ZrS$_{2}$, ultrathin sheet, -1.5% biaxial strain in its plane by WC => electron affinity 6.1 eV
MoSe$_{2}$, ultrathin sheet, on the lattice of MoS2 by PBE => electron affinity 3.8 eV
GaSe, ultrathin sheet by HSE06@PBE => electron affinity 3.5 eV
Pt2SSe3, sheet, +4.8% biaxial strain in its plane by PBE (remark: doubtful) => electron affinity 4.9 eV
InGa$_{5}$Te$_{5}$Se, ultrathin sheet by HSE06@PBE (remark: doubtful) => electron affinity 3.7 eV
SnSe$_{2}$, ultrathin sheet, +2.4% uniaxial strain in its plane, at right angles to a shortest lattice vector by r²SCAN => electron affinity 5.4 eV
Ge$_{2}$Sc$_{2}$S$_{5}$, ultrathin sheet by HSE06 => electron affinity 4.8 eV
SnGeSe$_{4}$, ultrathin sheet, +1.2% biaxial strain in its plane by PBEsol => electron affinity 5.6 eV
Ge$_{2}$SSe, ultrathin sheet, +1.2% biaxial strain in its plane by r²SCAN => electron affinity 3.3 eV
GeSb$_{2}$Te$_{4}$, ultrathin sheet by HSE06@PBE (remark: doubtful) => electron affinity 4.5 eV
ScGe$_{2}$SbS$_{5}$, ultrathin sheet, +1% biaxial strain in its plane by HSE06 (remark: doubtful) => electron affinity 5.5 eV
LiSbBr4, sheet by PBEsol => electron affinity 4.6 eV
SnSSe, sheet by r²SCAN => electron affinity 5.3 eV
MoS$_{2}$, ultrathin sheet, on the lattice of MoSe2 by PBEsol => electron affinity 4.8 eV
CoCl$_{2}$, ultrathin sheet, +1.5% uniaxial strain along a shortest lattice vector by PW91 => electron affinity 6.1 eV
CrAsS$_{4}$, ultrathin sheet, +2.25% biaxial strain in its plane by PBE (remark: not the ground state) => electron affinity 5.4 eV